Computed values

hybrid DFT (HSE06) predicts that the Na-Sr-Hg-Bi compound NaSrHgBi in F-43m (-1.5% biaxial strain in the (001) plane) has a V/N of 30 Å³ per atom. DFT (r2SCAN) gives the Ti-Mo compound TiMo<sub>4</sub> in I4/m a density of states within about 0.2 eV of the Fermi energy of 0.597 states/eV per atom. DFT (LDA) predicts that chalcopyrite CuGaTe<sub>2</sub> (+3% uniaxial strain along [100], other dimensions held) has a calculated min. direct gap of 0.224 eV. In experiments on unstrained CuGaTe2 (chalcopyrite, I-42d), the band gap is 1.23 eV. BEEF-vdW predicts that cuprite Cu<sub>2</sub>O (+4.5% shear strain between [110] and [001]) has an electron band mass of 0.91 m0. Measurements on unstrained Cu2O (cuprite, Pn-3m) find an electron mass of 0.99 m_e (polaron mass, before polaron correction). MACE-MPA-0 (machine-learned potential) gives InCuSe (indium copper selenide) in R-3m a single-crystal elastic constant C11 of 25.40 GPa, a single-crystal elastic constant C12 of 18.01 GPa, a single-crystal elastic constant C13 of 17.78 GPa, a single-crystal elastic constant C33 of 78.18 GPa and a single-crystal elastic constant C44 of 0.48 GPa. DFT-PBEsol gives Mg5Y3 in I4/mmm a V/N of 25 Å³ per atom. hybrid DFT (HSE06) predicts that BeCdSeTe in P-4m2 has a calculated min. direct gap of 2.103 eV. B3PW91 gives Zn<sub>6</sub>S<sub>5</sub>Se in P31m a calculated min. direct gap of 3.562 eV.